compound, symmetry, case, functional, remark, result
gallium(III) phosphide (GaP), -, "vacant P site next to Zn substituting for Ga, charge +1, spin 1/2, about C3v symmetry, nucleus: P with 4 Ga at 2.32 to 2.39 Å, 2.32 Å from the atom with the most spin, mean of 6 alike", HSE06, this charge is never the stable one, local spin population from Voronoi analysis 0.013 electrons; PAW-sphere p spin population of the atom 0.003 electrons; atomic d spin population ρd (PAW sphere) 0.002 electrons
a-In-Zn-O (cation ratio In:Zn = 1:2), -, "O atom (bonded to 1 In and 3 Zn; 3.92 Å from the defect) at interstitial H (charge -1; as a hydroxyl; nearest metals Zn at 2.3 Å, In at 2.4 Å, Zn at 2.5 Å, Zn at 2.6 Å and In at 3.1 Å)", r²SCAN, "not checked against measurements; a learned potential made the glass; it may ionize in a larger cell; metals trap two of the electrons, and in HSE06 such forms are almost never as stable as charge +1; includes a lasting rearrangement of the glass; without the cell's charged background, about 0.2 eV higher per unit of positive charge; with the core hole its sign may differ", "O 1s binding energy shift in the initial-state approximation, relative to the O mean in the pristine film 0.21 eV; ΔEB(O 1s, initial state) with respect to the same site in the defect-free cell 0.11 eV"
B penetration into Cu(110), -, "1.8 B atoms/nm², from the lowest-energy site within 2.15 Å below the surface to the lowest-energy site at a depth of 2.15–4.3 Å", BEEF-vdW + harmonic transition-state theory on rescaled rev-vdW-DF2 geometries and vibrations, not checked against measurements; a host atom moved far off its site, lg(k/s⁻¹) at 200 °C 4.0; lg(k/s⁻¹) at 300 °C 5.5; lg(k/s⁻¹) at 400 °C 6.6
Langmuir–Hinshelwood step Ru(acac)2* + O* → Ru(acac)* + CH3C(O)2CHC(CH3)O* over Ru(10-11), -, acac: acetylacetonate, harmonic transition-state theory on r²SCAN+rVV10//rev-vdW-DF2, "the same calculation in rev-vdW-DF2 missed its lab check on barriers; the path may rise further; a much lower path may exist; only an estimate, as no saddle converged", "log10 of the forward rate coefficient in s⁻¹ per surface site at 200 °C, for unit coverages of the reactants -13.5; log10 of the forward rate coefficient in s⁻¹ per surface site at 300 °C, for unit coverages of the reactants -9.0; log10 of the forward rate coefficient in s⁻¹ per surface site at 400 °C, for unit coverages of the reactants -5.8"
cubic yttria, Ia-3, "Cu substituting for Y, at the Y site with 6 O neighbors (average distance 2.28 Å), spin moment 2 μB in the +2 charge state and 1 μB in the +1 charge state", r²SCAN + one-dimensional multiphonon theory with HSE06 coupling, "the same atoms are lower as another defect; the spin is unsure; one charge would lose its carrier to a band; the host also self-traps holes; from an extrapolated curve; such values missed their lab check badly, and real capture can be far faster", "direct multiphonon-emission cross section for valence-band hole capture at 300 K, q = +1 1e-24 cm²"
amorphous In-Ga-Zn-O (In:Ga:Zn = 1:4:1), -, "Ga atom (bonded to 5 O at 1.85 to 2.15 Å), melt-quench model no. 5, without defects", LAK on r²SCAN geometries, such values missed their lab check; a learned potential made the glass, ⁷¹Ga C_Q 13.2 MHz
reaction of the SiGe model cluster SiH(GeH3)(OH)-GeH3 with OH⁻ and N(CH3)4⁺ in water that breaks the Si–Ge bond, -, "3 extra explicit H2O, [preassociated etchant] = 1 M, associative mechanism", ωB97M-V/C-PCM//B3LYP-D4, this method missed its lab check; ωB97M-V's barriers for Ge and SiGe are far above those from measured etch rates, Δ‡G at 25 °C (greatest increase from the reactants or any preceding local minimum) 47.7 kJ/mol; base-10 logarithm of the per-bond Eyring rate in s⁻¹ at 25 °C and a pre-associated etchant concentration of 1 mol L⁻¹ 4.4
silicon (Si), -, "substitutional Sn next to substitutional Au, charge 0, spin 1/2, about Cs symmetry, nucleus: Sn with 3 Si at 2.54 to 2.55 Å and 1 Au at 2.67 Å, part of the defect, 3.83 Å from the atom with the most spin", PBEsol on HSE06 geometries, -, local spin population from Voronoi analysis 0.011 electrons
"H-capped diamond(111), each top C atom bonded to exactly one H", -, "ordered monolayer of the alkene C14H28 (C-H* + R-CH=CH2 → C-CH2CH2R*, R = dodecyl), 4.56 molecules/nm², 1 per cell", BEEF-vdW on rev-vdW-DF2 geometries, not checked against measurements, energy of reaction per attached molecule starting from the unfunctionalised substrate and the gas (negative if downhill) -0.69 eV
amorphous SiO_x network with stoichiometry x = 1.5 (represented by Si44O66), -, "reaction Si-O + NH3 → Si-NH2 + H-O of one molecule with one Si-O bond, typical-bond average, N = 3", rev-vdW-DF2 on r²SCAN+rVV10 geometries, "barely checked against measurements; the glass is a bond-switching model; probably about 0.2 eV too low, to judge by coupled cluster on molecules; at some sites it includes the molecule's move from another atom, where it may react more easily", Ea (from the molecule's lowest state next to the bond) 2.18 eV
alpha-Al2O3, R-3c, "Au on Al's site, net spin 0 μB at charge +2 and 1 μB at charge +1", HSE06, such energies were too low in their lab check, "vertical luminescence energy for conduction-band electron capture, initial defect charge +2 4.83 eV; vertical photoionization energy for electron emission from charge state +1 7.58 eV; vertical PL energy, valence band hole captured by the defect at q = +1 0.53 eV; vertical excitation energy from the VBM to the defect level, initial charge state +2 3.28 eV"
otherwise H-covered 4H-SiC(0001) with bilayer steps, -, "reaction CH3* + H* → CH2* + H2(g) (elimination from an adsorbed fragment; the group's H leaves with the other site's H) at two neighbouring atoms of a step's edge (C-CH3 and C-H), 2.62 nm² cell", HSE06-D3(BJ)//r²SCAN+rVV10 with a ωB97M-V cluster correction, not checked against measurements; a lower path may exist; the saddle may be that of another motion, energy barrier 4.53 eV; backward barrier from the adsorbed products 0.52 eV
wurtzite AlN, P63mc, "Mg on Al's site next to Si on Al's site, charge +1, spin 1/2, about C1 symmetry, nucleus: Al with 4 N at 1.86 to 1.91 Å, 1.91 Å from the atom with the most spin", r²SCAN on HSE06 geometries, the isotropic part lacks core polarization, ²⁷Al isotropic hyperfine coupling constant -22.7 MHz; axial part b of the aluminum-27 hyperfine interaction (A∥ = A_iso + 2b) 0.67 MHz
aluminum arsenide (AlAs), -, "diffusion of the Zn_Al-Va_Al complex, path: the lowest for long-range travel, charge -4", HSE06, the pair may not be bound; a rival form or path lies close; not checked against measurements, "lowest eigenvalue of the saddle-point elastic dipole tensor relative to the orientation-averaged ground state (positive for lattice expansion) -3.6 eV; second-largest eigenvalue of the migration dipole tensor P_sad − ⟨Pgs⟩, ground state averaged over its orientations, positive sign for dilation -1.6 eV; largest eigenvalue of ΔPij = Pij(saddle) − ⟨Pij(ground state)⟩ averaged over orientations (positive for lattice expansion) 3.9 eV"
platinum (Pt), Fm-3m, "step running along the [010] direction on the (100) facet, obtained from the unreconstructed stepped (401) surface with single-layer steps and 7.8 Å terraces", LDA on rescaled PBEsol geometries, the same calculation in r2SCAN+rVV10 missed its lab check, ledge formation energy per edge repeat unit 284 meV; step formation energy β per unit length 72.8 meV/Å
tungsten carbide (WC), P-6m2, "Re impurity, chemical potentials bounded by the elemental phases or spontaneous vacancy formation, competing compounds not considered", optB86b-vdW on r²SCAN geometries, not checked against measurements, "equilibrium activation energy for diffusion by the interstitial mechanism, relative to its most stable site (W-rich limit) 12.94 eV; equilibrium activation energy for diffusion by the interstitial mechanism, relative to its most stable site (C-rich limit) 13.43 eV"
OH⁻-induced splitting of Ge(SiH3)(OH)F-SiH3 (SiGe model cluster) at its Ge–Si bond under aqueous conditions, -, "extra explicit waters: 3, etchant: 1 M, mechanism: associative", LC-ωPBE-D3(BJ)/SMD//B3LYP-D4, this method missed its lab check, "relative Gibbs energy of the post-reaction complex (25 °C, separated reactants as zero) -41.9 kJ/mol"
bixbyite In2O3, Ia-3, "N on O's site next to Ti on In's site, charge +1, spin 1/2, on the In site with 6 O at a mean 2.19 Å, about C1 symmetry, nucleus: O with 3 In at 2.12 to 2.25 Å and 1 Ti at 2.14 Å, 2.58 Å from the atom with the most spin", r²SCAN on HSE06 geometries, this charge is never the stable one; in a test radical the isotropic part was over 25% off the all-electron value, a_iso(¹⁷O) -34.8 MHz; ¹⁷O anisotropic hfi parameter (A∥ − a)/2 -16.8 MHz
a-Ga-Zn-O (cation ratio Ga:Zn = 1:1), -, "O atom (bonded to 2 Ga and 1 Zn; 3.23 Å from the defect) (the higher in coupling of 2 such) at an O vacancy with one H 2.4 Å away (charge -1; as H on metal; the missing O was bonded to 1 Ga and 2 Zn; the metals nearest to the vacant site are Ga at 1.4 Å, Zn at 1.6 Å, Zn at 1.7 Å, Ga at 3.3 Å and Ga at 3.4 Å)", r²SCAN, "such values missed their lab check; a learned potential made the glass; metals trap two of the electrons; the sign means little, as η is near 1", C_Q(¹⁷O) 5.60 MHz; asymmetry parameter η of the electric field gradient tensor 0.97
low-cristobalite SiO2(101) with F at 4.9 per nm² and 0.6 per nm² of added HF, -, "recoil ejection of OH from the surface, 1.63 nm² cell, 0 K, one simulation of a 8.219 eV kick along the outward normal to the whole OH unit, which is anchored by 1 O-Si bond and whose O sits 0.61 Å below the top atom", r²SCAN molecular dynamics, -, upward displacement of the OH after 5.74 fs 0.54 Å; upward displacement of the OH after 12.31 fs 1.05 Å; upward displacement of the OH after 20.28 fs 1.54 Å; upward displacement of the OH after 31.49 fs 2.03 Å; upward displacement of the OH after 47.81 fs 2.51 Å; upward displacement of the OH after 70.31 fs 3.01 Å
single interstitial Ga atom in a-Zn2SiO4, -, "total charge +3, sample mean over the set of cells", r²SCAN, a learned potential made the glass, QTAIM charge of Ga at the transition state of migration 1.99 e; net spin moment at the migration saddle point 0.0 Bohr magnetons; nearest-neighbor distance of Ga at the transition state of migration 1.78 Å; strain energy of the amorphous host at the migration saddle point 6.89 eV
bilayer of α-In2Se3-type Al2Se3 (fourfold side down) with its upper layer shifted 1/6 of the cell's long diagonal from AbBcA AbBcA stacking, -, "sites lettered from the bottom, anions in capitals, AbBcA BcCaB is at 1/3", r²SCAN+rVV10, "not checked against measurements; rough, as the gap is nearly or fully closed", ΔE vs. AbBcA BcCaB stacking 40.53 meV per unit cell; perpendicular distance between facing atomic planes of neighbouring layers 3.654 Å; potential step (top vacuum minus bottom vacuum) -3807.1 mV
bare Ir(111), -, "band of the skeletal bend at N bonded to two C and two Ir (mixed with the antisymmetric Ir-N stretch of N bonded to two C and two Ir; skeletal bend at Ir bonded to 9 Ir and N; the lower in wavenumber of 2 such; one mode per cell) at the reacting site after the step SiMe3* → SiMe2* + Me* (earlier: SiMe3(NMe2) dissociates at its bond to NMe2), 1.0 nm² cell", r²SCAN+rVV10, such values missed their lab check in r2SCAN+rVV10; the product may have lower forms, "harmonic frequency 437 1/cm; harmonic freq. (deuterated, H → D) 388 1/cm"
"V_Si with 2 H atoms added, near the interface of HfSiO4 on Si(001)", -, "3.1 Å beneath the top (001) surface of Si in contact with HfSiO4, interface 1", r²SCAN, one site in one model; one charge is only metastable; includes a wider rearrangement of the stack; the same calculation in HSE06 missed its lab check, +2/0 CTL with respect to the VBM of Si -0.31 eV; +1/0 CTL with respect to the VBM of Si -0.40 eV; 0/-1 CTL with respect to the VBM of Si 0.97 eV